{"formula": "Sr6ScAl(BO3)6", "sg": "R-3", "xc": "r2SCANh", "calculated direct band gap [eV]": 6.50, "ρ [g/cm³]": 4.21, "E_compound − E_competing phases [meV per atom]": -16}